Computed values

The 96 O atoms in amorphous InGaZnO4 (cooled at 270 K/ps) (defect-free, quenched sample 2) was studied in LAK on r²SCAN geometries (remark: such values missed their lab check; a learned potential made the glass), where its avg. ¹⁷O QCC magnitude (C_Q, all sites) equals 3.76 MHz, its average absolute nuclear quadrupole coupling constant (C_Q) of ¹⁷O for the 57 sites with 3-fold metal coordination equals 4.41 MHz and its average absolute nuclear quadrupole coupling constant (C_Q) of ¹⁷O for the 39 sites with 4-fold metal coordination equals 2.81 MHz.